First-principles data

CH$_3$CH(CH$_2$)NC(CH$_3$)NCH(CH$_3$)CH$_3$ surface species on NiSi(010) with Ni and Si in the outermost layer (axis lengths b < a < c)
functional: rev-vdW-DF2
remark: this method missed its lab check
E$_f$ [CH$_4$(g)/NH$_3$(g)/H$_2$(g) reference]: 4.41 eV

monoclinic ZrO$_2$(001) bearing 7.5 bridging OH per nm² (hydroxylated), reaction O-H* + InMe3 → O-InMe2* + CH4 (first ligand exchange), 1.07 nm² cell
functional: transition-state theory on r2SCAN+rVV10
remark: this method missed its lab check on barriers
log10 k for the surface reaction of the adsorbed reactant (k in s⁻¹, 100 °C): 7.9
log10 k for the surface reaction of the adsorbed reactant (k in s⁻¹, 200 °C): 9.1
log10 k for the surface reaction of the adsorbed reactant (k in s⁻¹, 300 °C): 9.9
log10 k for the surface reaction of the adsorbed reactant (k in s⁻¹, 400 °C): 10.4

organosilicate glass (SiCOH) in porous form (methyl:Si = 2:3, cell formula Si$_{27}$C$_{18}$O$_{45}$H$_{54}$), reaction Si-CH3 + HBr → Si-Br + CH4 of one molecule with one Si-CH3 bond, at one 1.84 Å bond picked as typical, with the attacked Si bonded to 3 O and 1 C, and the leaving C to 3 H and 1 Si at angles of 110°, 111° and 111° to the bond, before the molecule comes
functional: r2SCAN+rVV10
remark: the glass is a bond-switching model
q$_{Bader}$(attacked Si): 3.15 e
Bader charge of the leaving carbon: -0.77 e

unpassivated Pt(111) surface, reaction CoCp(CO)2 → Co(C5H5)(CO)* + CO* (dissociative adsorption), 1.07 nm² cell
functional: r2SCAN+rVV10
remark: not checked against measurements; its electronic state is in doubt
reactant adsorption energy (negative if bound): -3.16 eV

amorphous In-Zn oxide (In:Zn = 5:1), O atom (bonded to 4 In; 2.52 Å from the defect) at interstitial H (charge -1; as H on metal; nearest metals In at 1.8 Å, In at 2.3 Å, In at 2.5 Å, In at 3.1 Å and In at 3.1 Å)
functional: LAK on r2SCAN geometries
remark: such values missed their lab check; a learned potential made the glass; usually not the lowest form at this charge; includes a lasting rearrangement of the glass
¹⁷O QCC (C_Q): -1.31 MHz

θ-Al$_2$O$_3$ (C2/m), Ga–vacancy complex ($\mathrm{Ga_{Al}}$–$\mathrm{V_{O}}$), charge +1, spin 1/2, on the Al site with 4 O at a mean 1.77 Å and the O site with 3 Al at a mean 1.83 Å, about Cs symmetry, nucleus: O with 3 Al at 1.76 to 1.83 Å, 3.34 Å from the atom with the most spin, mean of 2 alike
functional: DFT-HSE06
remark: this charge is never the stable one
site-projected net spin of p character (PAW sphere): 0.011 electrons

wurtzite GaN (P63mc), Ce on Ga's site, charge +1, no free-carrier scattering, 1e20 defects/cm³, averaged over directions
functional: HSE06 (partly with r2SCAN force constants) + T-matrix and Boltzmann transport
remark: the same calculation in r2SCAN missed its lab check on dopants that give free carriers; the defect's scattering is probably a little low
drop in κ$_{lat}$ at T = 300 K: 61 %
300 K thermal resistivity rise due to defects: 6.6 m K/kW

amorphous InGaZnO$_4$ surface model (OH coverage = 6.9 nm⁻²), band of the skeletal bend at Al bonded to C and three O (mixed with the Ga-O stretch of O bonded to Al, Ga and Zn; the higher in wavenumber of 2 such; one mode per cell) at the reacting site before the step O-AlMe(OiPr)* + H2O → O-Al(OH)(OiPr)* + CH4 (earlier: AlMe2(OiPr) monomer binds at O-H and loses Me as CH4), 1.2 nm² cell
functional: DFT-PBEsol
remark: not checked against measurements; one small patch, and a learned potential made the glass; less sure, as it couples to atoms that were held
infrared band strength per cell for out-of-plane polarisation: 46 km/mol